{"compound": "TiNb₃C₄", "space_group": "Cmmm", "method": "r2SCAN", "plasma frequency ωp [eV]": 6.29, "square root of the mean-square Fermi velocity [×10⁵ m/s]": 7.06, "ρ0 × λ [×10⁻¹⁶ Ω m²]": 9.13, "lowest Drude plasma frequency [eV]": 6.21, "Drude plasma energy (maximum over directions) [eV]": 6.35, "product of resistivity and electron mean free path along the most favourable axis [×10⁻¹⁶ Ω m²]": 8.95}
{"compound": "Rb₃BaZn₂F₉", "space_group": "P-3m1", "method": "r2SCAN", "volume per atom [Å3/atom]": 17.1}
{"compound": "Hf2Pd9Sb", "space_group": "P4/mmm", "method": "r2SCAN", "CIELAB lightness L*": 81, "CIELAB a*": -1, "color parameter b*": -2, "chroma (C*ab)": 2}
{"compound": "VRhSi", "space_group": "Pnma", "method": "r2SCAN", "mean local plus induced spin moment per V atom [μ_B]": 2.01}
{"compound": "C8H10CuN8O6", "space_group": "P-1", "method": "r2SCAN+rVV10", "NV (300 K) [cm^-3]": 1.2e+21, "valence-band separation Ev1 − Ev2 within the VBM spin channel [eV]": 0.11, "energy separation between the spin-up and spin-down valence-band maxima [eV]": 0.07}
{"compound": "MnInPaO6", "space_group": "P312", "method": "r2SCAN+U", "electron mass m* in the basal (ab) plane [m0]": 7.8, "electron effective mass along the c axis [m0]": 44}
{"compound": "RaAsF", "space_group": "Cmcm", "method": "r2SCAN+rVV10", "real part of the dielectric constant at a wavelength of 633 nm": 2.3, "Im(ε) at 633 nm": 0.37}
{"compound": "Y₃Mg₃PdCuZn", "space_group": "P-6", "method": "r2SCAN", "plasma frequency ωp [eV]": 3.69, "square root of the mean-square Fermi velocity [×10⁵ m/s]": 3.88, "ρ0 × λ [×10⁻¹⁶ Ω m²]": 15.6, "lowest Drude plasma frequency [eV]": 3.13, "Drude plasma energy (maximum over directions) [eV]": 4.62, "product of resistivity and electron mean free path along the most favourable axis [×10⁻¹⁶ Ω m²]": 9.43}